[r2SCAN+rVV10//rev-vdW-DF2] CH₃C(C)NH₂/Rh(111) (remark: the same calculation in rev-vdW-DF2 missed its lab check; the slab's lower magnetic state isn't used): E_f [CH₄(g)/NH₃(g)/H₂(g) reference] = 2.16 eV
[optB88-vdW//rev-vdW-DF2] PF₂(ads) on RhAl(110) with Al/Rh termination (remark: the same calculation in rev-vdW-DF2 missed its lab check): E_f [HF(g)/PH₃(g)/H₂(g) reference] = -2.51 eV
[DFT (r2SCAN)] substitutional nitrogen impurity (N_O) in amorphous In-Ga-Zn-O of composition In:Ga:Zn = 10:1:1, threefold O site in the pristine host with Ga at 1.84 Å and In at 2.04 and 2.14 Å, E_F = E_C, ½N₂ and ½O₂ as references (remark: a learned potential made the glass; not checked against measurements, and a related check on crystals missed; one site in one model): formation energy at charge +1 = 5.19 eV, formation energy at charge -1 = 4.27 eV
[RPBE//rev-vdW-DF2] CH₂C(CH₂)N(ads) on NiSi(111) with Ni/Si termination (remark: the same calculation in rev-vdW-DF2 missed its lab check; the surface itself rearranges): E_f [CH₄(g)/NH₃(g)/H₂(g) reference] = 3.44 eV
[optB88-vdW//rev-vdW-DF2] Ti(CH₃)Br₃ adsorbed on Al-terminated γ-TiAl(110) (remark: the same calculation in rev-vdW-DF2 missed its lab check): formation energy taking Ti(s), HBr(g), CH₄(g) and H₂(g) as the reference states = -5.58 eV
[HISS] O interstitial in an amorphous In-Ga mixed oxide (In:Ga = 2:1 by moles of metal), at a site where it rests at charge 0 as a peroxide ion, with O bonded to Ga at 2.14 Å, In at 2.24 Å, In at 2.44 Å, and O bonded to Ga at 2.05 Å, In at 2.23 Å, In at 2.40 Å, In at 2.63 Å, Fermi level at the conduction band minimum, against ½O2 (remark: a learned potential made the glass; not checked against measurements, and a related check on crystals missed; a single hole may be bound too weakly; one site in one model): formation energy at charge -1 = -0.11 eV
[rev-vdW-DF2] CNH adspecies on the Si termination of Mo₅Si₃(110) (remark: this method missed its lab check): E_f [CH₄(g)/NH₃(g)/H₂(g) reference] = 1.79 eV
[RPBE//rev-vdW-DF2] atomic H adsorbed on Ir(111) (remark: the same calculation in rev-vdW-DF2 missed its lab check): ΔE_f (vs. H₂(g)) = -0.37 eV
[HISS] H_i near the a-HfO₂/a-InGaZn₄O₇ interface, 0.5 Å from interface 2 in a-InGaZn₄O₇, bonded to 1 O for q = +1 and to 2 Zn for q = -1, E_F at the VBM of a-InGaZn₄O₇, relative to H₂ molecules (remark: one site in one model; its depth differs with its charge; not checked against measurements): formation energy of the defect with charge q = -1 = 3.65 eV
[RPBE//rev-vdW-DF2] CH3NC adsorbed on Ni-terminated δ-Ni2Si(100) (axes b < a < c) (remark: the same calculation in rev-vdW-DF2 missed its lab check): E_f [CH₄(g)/NH₃(g)/H₂(g) reference] = 3.26 eV
[hybrid DFT (HSE06)] an interstitial N2 molecule in amorphous In-Ga-Zn oxide (In:Ga:Zn = 2:1:1), mean over sites beside voids, Fermi level at the conduction band minimum, against N2 gas (remark: a learned potential made the glass; not checked against measurements; without dispersion): formation energy at charge 0 = 1.29 eV
[HISS] N on O's site in amorphous In-Ga-Zn oxide (In:Ga:Zn = 1:1:4), at an O site originally bonded to Zn at 1.99 Å, Zn at 2.03 Å, Zn at 2.04 Å, Zn at 2.09 Å, Fermi level at the conduction band minimum, against ½N2 and ½O2 (remark: a learned potential made the glass; not checked against measurements, and a related check on crystals missed; one site in one model): formation energy at charge +1 = 6.16 eV, formation energy at charge -1 = 3.44 eV
[HSE06 (relaxed in HSE06)] interstitial O in amorphous In-Ga-Zn oxide (In:Ga:Zn = 3:1:1), at a site where it rests at charge 0 as a peroxide ion, with O bonded to In at 2.11 Å, In at 2.11 Å, and O bonded to Zn at 2.06 Å, In at 2.15 Å, Fermi level at the conduction band minimum, against ½O2 (remark: a learned potential made the glass; not checked against measurements, and a related check on crystals missed; one site in one model): formation energy at charge 0 = 0.74 eV, formation energy at charge -2 = -0.92 eV
[r2SCAN+rVV10//rev-vdW-DF2] CH₂CC/Ru(10-15) (remark: the same calculation in rev-vdW-DF2 missed its lab check): E_form using CH₄ gas and H₂ gas as references = 2.36 eV
[r2SCAN+rVV10//rev-vdW-DF2] Ti(CH3CH(CH3)O)2(NH2) adsorbed on N/Ti-terminated TiN(100) (remark: the same calculation in rev-vdW-DF2 missed its lab check): formation energy (reference states: Ti(s), CH₄(g), H₂O(g), NH₃(g), H₂(g)) = -0.64 eV
[r2SCAN+rVV10//rev-vdW-DF2] Mo(cyclo[CCHCHCHCHCH])(C6H6) adsorbed on Mo(110) precovered with 11.4 O per nm², 1.75 nm² surface supercell (remark: the same calculation in rev-vdW-DF2 missed its lab check on clean surfaces; the layer rearranges into a higher form than its reference, and a lower one may exist; the layer has a lower arrangement that the search missed): formation energy E_f with respect to solid molybdenum and gaseous CH₄ and H₂ = 12.78 eV
[DFT (r2SCAN)] amorphous Ga₂O₃ containing an O_i defect, peroxide dumbbell when relaxed at charge 0, O–Ga bonds of 1.97/1.98 Å at one end and 1.94/1.95 Å at the other, ε_F at CBM, vs. ½O₂ (remark: a learned potential made the glass; not checked against measurements, and a related check on crystals missed; a single hole may be bound too weakly; one site in one model): formation energy at charge -1 = -0.52 eV
[RPBE//rev-vdW-DF2] atomic H adsorbed on Al-terminated RuAl(100) precovered with 7.4 Al per nm², 1.07 nm² cell (remark: the same calculation in rev-vdW-DF2 missed its lab check on clean surfaces): ΔE_f (vs. H₂(g)) = 0.17 eV, ΔE_ads relative to the clean surface (positive = weaker adsorption) = 0.34 eV
[hybrid DFT (HSE06)] interstitial O in amorphous In-Ga-Zn-O with an In:Ga:Zn atomic ratio of 3:2:1, at a site where it rests at charge 0 as a peroxide ion, with O bonded to In at 2.13 Å, In at 2.27 Å, and O bonded to In at 2.23 Å, In at 2.25 Å, In at 2.34 Å, Fermi level at the conduction band minimum, against ½O2 (remark: a learned potential made the glass; not checked against measurements, and a related check on crystals missed; a single hole may be bound too weakly; one site in one model): formation energy at charge -1 = 0.48 eV
[HSE06 (relaxed in HSE06)] O interstitial in low-density amorphous InGaZnO₄ (4.75 g/cm³), at a site where it rests at charge 0 as a peroxide ion, with O bonded to Ga at 1.91 Å, In at 2.21 Å, and O bonded to Zn at 2.06 Å, In at 2.22 Å, Fermi level at the conduction band minimum, against ½O2 (remark: a learned potential made the glass; not checked against measurements, and a related check on crystals missed; one site in one model; a lower form of another sort isn't counted): formation energy at charge -1 = -0.11 eV
[hybrid DFT (HSE06)] interstitial O in amorphous In-Ga-Zn-O with an In:Ga:Zn atomic ratio of 1:2:1, at a site where it rests at charge 0 as a peroxide ion, with O bonded to Ga at 1.87 Å, Zn at 2.22 Å, and O bonded to Zn at 1.96 Å, In at 2.15 Å, Fermi level at the conduction band minimum, against ½O2 (remark: a learned potential made the glass; not checked against measurements, and a related check on crystals missed; one site in one model): formation energy at charge 0 = 1.23 eV, formation energy at charge -2 = -0.81 eV
[hybrid DFT (HSE06)] O vacancy in the vicinity of the a-SiO₂/a-Al₂O₃ interface, 1.2 Å inside amorphous Al₂O₃ from interface 1, site with 3 bonds to Al, E_F set at E_V of amorphous Al₂O₃, exchange with O₂ molecules (remark: one site in one model; not checked against measurements): formation energy of the defect with charge q = +1 = 3.13 eV, formation energy of the defect with charge q = 0 = 6.53 eV
[DFT (r2SCAN)] substitutional fluorine impurity (F_O) in amorphous In-Ga-Zn-O of composition In:Ga:Zn = 1:1:2, O site, d(O–Ga) = 1.86, 1.88 Å and d(O–Zn) = 1.99 Å in the pristine structure, E_F = E_CBM, chemical potentials from ½F₂ and ½O₂ (remark: a learned potential made the glass; not checked against measurements; one site in one model): formation energy at charge +1 = -0.96 eV
[DFT (r2SCAN)] O vacancy in the vicinity of the a-Al₂O₃/a-HfO₂ interface, d = 0.5 Å from interface 2 into a-HfO₂, first shell 1 Al / 3 Hf, E_F = E_V (a-HfO₂), μ ref. O₂ molecule (remark: one site in one model; not converged with the cell's size; a lower structure may be missing; not checked against measurements): formation energy of the defect with charge q = +2 = 0.10 eV
[hybrid DFT (HSE06)] interstitial C near the interface of SiO2 on 4H-SiC(11-20), 0.9 Å into the 4H-SiC from interface 1, bonded to 1 C + 2 Si at charge +2, bonded to 1 C + 3 Si at charge -2, Fermi level at the VBM of 4H-SiC, against graphite (remark: one site in one model; not converged with the cell's size; not checked against measurements): formation energy of the defect with charge q = -2 = 10.19 eV
[rev-vdW-DF2] AlClF(ads) on IrAl(110) with Al/Ir termination (remark: this method missed its lab check): formation energy taking Al(s), HCl(g), HF(g) and H₂(g) as the reference states = -4.40 eV
[optB88-vdW//rev-vdW-DF2] Al(Me-amd)Cl adsorbed on Al/Ni-terminated NiAl(110), Me-amd: N,N'-dimethylacetamidinate (remark: the same calculation in rev-vdW-DF2 missed its lab check): formation energy (reference states: Al(s), CH₄(g), NH₃(g), HCl(g), H₂(g)) = 0.36 eV
[rev-vdW-DF2] SiI₃/t-WSi₂(112) (Si-terminated) (remark: this method missed its lab check): E_f [HI(g)/SiH₄(g)/H₂(g) reference] = -3.61 eV
[hybrid DFT (HSE06)] F on O's site in amorphous In-Ga-Zn oxide (In:Ga:Zn = 1:3:2), at an O site originally bonded to Ga at 1.79 Å, Zn at 1.94 Å, Zn at 2.10 Å, In at 2.41 Å, Fermi level at the conduction band minimum, against ½F2 and ½O2 (remark: a learned potential made the glass; not checked against measurements; one site in one model; the ion has left its site, so it's more like an interstitial near a neutral vacancy): formation energy at charge -1 = 0.05 eV
[hybrid DFT (HSE06)] silicon vacancy close to the Si(001)/HfO₂ interface, 3.1 Å into the Si from interface 1, the upper (001) face of Si against HfO2, at a site bonded to 4 Si, Fermi level at the VBM of Si, against Si (remark: one site in one model; not checked against measurements): formation energy of the defect with charge q = -1 = 4.60 eV, formation energy of the defect with charge q = -2 = 5.54 eV
[r2SCAN+rVV10//rev-vdW-DF2] adsorbed AlH(N(CH₃)₃) on Co(0001) (remark: the same calculation in rev-vdW-DF2 missed its lab check): formation energy taking Al(s), CH₄(g), NH₃(g) and H₂(g) as the reference states = 0.91 eV
[DFT (r2SCAN)] substitutional nitrogen impurity (N_O) in amorphous In-Ga-Zn-O of composition In:Ga:Zn = 2:2:1, O site, d(O–Ga) = 1.82, 1.86 Å and d(O–Zn) = 1.95 Å in the pristine structure, E_F = E_CBM, chemical potentials from ½N₂ and ½O₂ (remark: a learned potential made the glass; not checked against measurements, and a related check on crystals missed; one site in one model): formation energy at charge +1 = 5.29 eV, formation energy at charge -1 = 4.56 eV